Calculated properties

* B1 zinc oxide(001) surface, 10.7 Å thick: PBE+D3(BJ) surface energy 0.99 J/m2
* Al₂AsBi(11-20) surface in No. 160, 8.4 Å thick: PBE+D3 (remark: doubtful: it includes the strain energy of another functional's geometry) surface energy 0.59 J/m2
* Nb₂GeS(010) surface in No. 44, 3.5 Å thick: optB86b-vdW (remark: doubtful: it includes the strain energy of another functional's geometry) surface energy 2.13 J/m2
* sodium nitrite (NaNO₂) in No. 44, (110) face, 5.9 Å thick: PBE surface energy 0.15 J/m2
* dicalcium nitride (Ca₂N) in No. 166, (11-20) face, 7.1 Å thick: PBEsol surface energy 0.84 J/m2
* RuFe₂Ni₃(110) surface in No. 123, 3.5 Å thick: PET-OMat-S (machine-learned potential) surface energy 2.40 J/m2
* InGaPSb(11-20) surface in No. 156, 4.3 Å thick: SevenNet-0 (machine-learned potential) surface energy 0.24 J/m2
* antifluorite rubidium sulfide(111) surface, 9.0 Å thick: PBE surface energy 0.15 J/m2
* ZnCdSe₂(11-20) surface in No. 160, 6.2 Å thick: PBEsol surface energy 0.37 J/m2
* BaSrF2I2 in R-3m, (11-20) surface, 8.5 Å film: PBE (remark: doubtful: it includes the strain energy of another functional's geometry) surface energy -0.01 J/m2
* epsilon-tantalum nitride(10-10) surface in No. 189, 7.5 Å thick: PBEsol surface energy 3.00 J/m2
* TlBiSeTe(11-20) surface in No. 160, 4.4 Å thick: SevenNet-l3i5 (machine-learned potential) surface energy 0.14 J/m2